First-principles data

Crystal; Symmetry; Case; Theory; Remark; Result
uncoated AlN(10-10) substrate; -; ordered monolayer of the amine C8H19N (R-NH2 → RNH2*, R = octyl); r²SCAN+rVV10 on rev-vdW-DF2 geometries; "this kind of calculation missed its lab check; at one density or more, protons moved, so the layer isn't quite the equation's product"; grafting density giving the lowest per-molecule energy (of 2.59, 3.24 and 4.32) 3.24 molecules/nm²
the second transition state in the aqueous cleavage of the Ge-O bond of GeF3-OSi(OH)3 (a cluster model of a silicate of Ge) by F⁻; -; "3 further explicit waters, etchant at 1 mol/L, associative path; at this point: Ge-O forms"; B3LYP-D4/C-PCM; -; "Ge-O bond distance (bond to the leaving group) 1.778 angstrom; magnitude of the imaginary wavenumber 81 cm⁻¹; forming Ge–O bond distance 3.149 angstrom; angle θ between the incipient bond and the bond to the leaving group (LG) 72 degrees"
single Bi adatom at a triangular-microfacet step edge (B step) on the (0001) face of Ru; -; -; r²SCAN+rVV10; the slab's magnetism may be an artefact; E(step foot) − E(terrace) -0.554 eV
amorphous In-Ga-Zn oxide (In:Ga:Zn = 2:3:1); -; "O atom (bonded to 2 In, 1 Ga and 1 Zn; to 2 In and 1 Zn without the defect; 3.63 Å from the defect) at interstitial H (charge +1; as a hydroxyl; nearest metals Ga at 2.5 Å, Zn at 2.6 Å, Zn at 2.8 Å, In at 2.9 Å and In at 2.9 Å)"; LAK on r²SCAN geometries; "such values missed their lab check; a learned potential made the glass; the sign means little, as η is near 1"; ¹⁷O quadrupolar coupling constant C_Q -1.26 MHz
bare (111)-oriented iridium surface; -; "C atom (in CO; bonded to O, and to Ir of the surface; one of 2 alike) of reacted dicobalt hexacarbonyl tert-butylacetylene (split into C10H9Co2O4 (on Ir), 2 × CO (on Ir) and H (on Ir)), adsorption density 0.63 nm⁻²"; RPBE ΔSCF on r²SCAN+rVV10 geometries; "its lab check passed, but had no case like this; other products may be lower"; binding energy of the C 1s photoemission line (zero at the Fermi level, calibrated using one measured line) 286.09 eV
β-Si3N4(0001) with 6.0 NH2 and 6.0 NH per nm²; -; "band of the antisymmetric N-H stretch of weakly hydrogen-bonded NH2 bonded to Si (5 modes per cell) at the reacting site before the step N-MoF5* + N2H4 → N-MoF4(NHNH2)* + HF (earlier: MoF6 binds at N-H and loses F as HF; one surface proton had also moved), 1.5 nm² cell"; r²SCAN+rVV10; -; "average bond length for the stretching mode 1.010 angstrom; Cartesian interatomic force constant along the bond 42.2 eV/Å²; r(H···F/N) hydrogen bond 2.38 angstrom"
OsAl; Pm-3m; dissolved Zn, rich limits set by the pure elements or spontaneous vacancies, ignoring other compounds; DFT (r2SCAN); "this method missed its lab check; this route is in doubt"; "equilibrium activation energy for diffusion by the Os vacancy mechanism, relative to its most stable site (Os-rich limit) 4.26 eV; equilibrium activation energy Q for diffusion via Al vacancies in the Os-rich limit, measured from its lowest-energy site 6.66 eV; equilibrium activation energy Q for diffusion via Os vacancies in the Al-rich limit, measured from its lowest-energy site 3.37 eV; equilibrium activation energy for diffusion by the Al vacancy mechanism, relative to its most stable site (Al-rich limit) 9.32 eV"
extra Ir atom in phosphosilicate glass with one P to eight Si; -; EF − E_VBM = Eg/2; PBEsol on r²SCAN geometries; "not checked against measurements; the glass is a bond-switching model"; preferred charge state 0.00 e
HCl/hexagonal La2O3(0001) at 0.8 HCl nm⁻², from the clean surface; -; periodic surface cell, 1.20 nm² in area; r²SCAN+rVV10; -; "mean atoms-in-molecules (AIM) charge by Bader partitioning for added H with O coordination number 1 0.58 e; mean bonded H-O interatomic distance, added H attached to 1 O 0.967 angstrom"
ZrF4 (β polymorph), (-111) surface; -; ligand transfer F* + SOCl2 → Cl* + SOFCl, which hands Cl to a top Zr atom (originally bonded to 6 F), periodic surface cell, 1.80 nm² in area; ωB97M-V//r²SCAN+rVV10; "not checked against measurements; includes a rearrangement after desorption"; product desorption energy -0.34 eV
Pd diffusion along the coincidence interface of Cu(111) with Ru(0001); -; 13:12 surface unit cells, twist angle 16.1°, in-plane strain in Ru of -2.7% and -2.7%; RPBE; "the same calculation in r2SCAN missed its lab check; an idealized interface"; "migration energy of the Pd–vacancy pair on Cu sites along [-101] 0.75 eV; migration energy of the Pd–vacancy pair on Cu sites along [1-21] 0.75 eV"
one Fe atom dissolved in the fluorosilicate dielectric (SiOF) with 7% F; -; ensemble mean over amorphous models, lowest-energy site in each; HSE06 on r²SCAN geometries; "not checked against measurements; the glass is a bond-switching model"; "(+/2+) CTL above the VBM 3.55 eV; (0/+) CTL above the VBM 4.66 eV; (-/0) CTL above the VBM 6.44 eV"
amorphous In-Ga-Zn oxide (In:Ga:Zn = 10:1:1); -; "O atom (bonded to 2 In and 1 Ga; 3.08 Å from the defect) at an O vacancy with one H 2.7 Å away (charge -1; as H on metal; the missing O was bonded to 3 In; the metals nearest to the vacant site are Ga at 1.6 Å, In at 2.1 Å, In at 2.1 Å, In at 2.2 Å and In at 3.9 Å)"; LAK on r²SCAN geometries; "such values missed their lab check; a learned potential made the glass; it may ionize in a larger cell; metals trap two of the electrons, and in HSE06 such forms are almost never as stable as charge +1"; ¹⁷O quadrupolar coupling constant C_Q 5.12 MHz
the gas-phase ion-pair formation e⁻ + MoO2(NMe2) → MoO2⁻ + NMe2⁺ (rearranged) + e⁻; -; -; ωB97M-V//ωB97X-D3(BJ); not checked against measurements; 0 K thermochemical limit for the reaction 7.49 eV
amorphous In-Zn oxide (In:Zn = 1:2); -; "O atom (bonded to 3 In and 1 Zn; to 2 In and 2 Zn without the defect; 3.67 Å from the defect) at interstitial H (charge -1; as a hydroxyl; nearest metals Zn at 2.4 Å, Zn at 2.5 Å, Zn at 2.5 Å, Zn at 2.5 Å and In at 3.1 Å)"; DFT (r2SCAN); "such values missed their lab check; a learned potential made the glass; it may ionize in a larger cell; metals trap two of the electrons, and in HSE06 such forms are almost never as stable as charge +1; includes a lasting rearrangement of the glass"; "¹⁷O quadrupolar coupling constant C_Q -1.71 MHz; asymmetry parameter η of the electric field gradient tensor 0.37"
hydrogen interstitial defect in a-Ga-Zn-O, Ga/Zn = 1/5; -; independent structural model 2 with 150 atoms; HISS; "a learned potential made the glass; the activation energy is too high, to judge by measurements"; effective long-range hopping barrier with the deepest site as energy zero, charge +1 1.79 eV
amorphous In-Ga-Zn oxide (In:Ga:Zn = 1:3:6); -; O atom (bonded to 1 In and 2 Zn at 1.87 to 2.22 Å), defect-free, quenched sample 5; r²SCAN with semicore states; "such values missed their lab check; a learned potential made the glass"; ¹⁷O quadrupolar coupling constant C_Q 1.85 MHz
first intermediate in the aqueous cleavage of the Ge-Ge bond of GeH2-Ge on an edge of a ten-atom cage cut from germanium and capped with H, as on a (100) face (a cluster model of germanium) by F⁻; -; "3 further explicit waters, etchant at 1 mol/L, direct path with no adduct; at this point: with the bond broken and a new group on the center"; ωB97M-V/SMD//B3LYP-D4; -; "q_IAO(central Ge) 0.72 e; IAO charge on the leaving Ge -0.36 e; Ge-F Wiberg bond order (new bond) 0.54"
the reaction AlH(CH3)2* → Al(CH3)2* + H* on Al-terminated γ-TiAl(110) precovered with 7.3 Br per nm²; -; 1.37 nm² cell; optB88-vdW//rev-vdW-DF2; "the same calculation in rev-vdW-DF2 missed its lab check on clean surfaces' barriers; the surface itself rearranges; the layer has a lower arrangement that the search missed; the barrier may be too high, as the path starts above the reactants' lowest state; the saddle has no imaginary mode on a rigid slab; may include a further rebuilding of the surface"; forward barrier Ea,fwd, referenced to the adsorbed reactant 1.16 eV
Si2N2O on Si(001); -; "N atom (bonded to 3 Si at 1.69 to 1.75 Å; 2.9 Å from the defect's centre; 3.6 Å into the amorphous Si2N2O from the interface) at an N vacancy (charge +1; 4.6 Å into the amorphous Si2N2O from the interface) in a stack"; PBEsol ΔSCF on HSE06 geometries; "atoms' shifts narrowly missed their lab check; one small model of the interface"; "ΔBE(N 1s) vs. the interior mean of defect-free amorphous Si2N2O 0.61 eV; ΔE_init(N 1s) relative to the mean binding energy inside defect-free a-Si2N2O 0.72 eV; final-state contribution to the N 1s core-level shift relative to the mean line inside defect-free amorphous Si2N2O -0.11 eV"
PF3 adsorbed on silicon-terminated RhSi(011) with the MnP structure (lattice axes b < a < c) and a precoverage of 12.6 Si per nm²; -; slab area 1.58 × 10⁻¹⁴ cm² per cell; rev-vdW-DF2; "this method missed its lab check on clean surfaces; the search may have missed a lower arrangement of the layer"; "adsorption energy (negative values indicate binding) -0.38 eV; adsorption energy relative to that on the clean surface (positive = destabilized) 0.79 eV"
superlattice of alternating (001) layers of anatase TiO2 and HfO2; -; 2/1 cation-layer repeat, stress σ = 0, SG C2/c, ideal anatase axes, a ≤ b; DFT (PBEsol); the same calculation in PBEsol on the r2SCAN+rVV10 structure missed its lab check; "electronic contribution to the permittivity along a 5.66; high-frequency relative permittivity ε∞ in the b direction 5.66; optical-frequency dielectric constant for E ∥ c 5.24"
iridium interstitial in amorphous Na2Si2O5; -; -1 charge state, Fermi level at the middle of the gap, averaged over supercells using the most stable site in each; DD-PBE0 on r²SCAN geometries; "not checked against measurements; a learned potential made the glass"; solution energy with a gas-phase Ir atom as reference -0.69 eV
ZrO2(-111) (monoclinic, hydroxylated, 4.5 bridging OH/nm²); -; gain peak (mostly the O-H stretch of hydrogen-bonded OH bonded to two Zr) in the infrared difference spectrum (after less before, reacting groups only, field normal to the surface, 20 cm-1 line width) of the step O-H* + HfCl4 → O-HfCl3* + HCl, computational cell 1.3 nm² in area; r²SCAN+rVV10; "not checked against measurements; the product may have lower forms"; increase in infrared intensity per cell (equivalent single line of the same height) 46 km/mol